| compound | space group | theory | formation energy per atom [eV atom⁻¹] |
|---|---|---|---|
| Ta2VMn3 | No. 194 | DFT-r2SCAN | -0.14 |